Computed values

1. La$_4$MnOS$_6$ in #186: DFT (r2SCAN) incompressibility 73 GPa
2. IrVO$_5$ in #15: DFT (r2SCAN) atomic volume 13.1 A^3/atom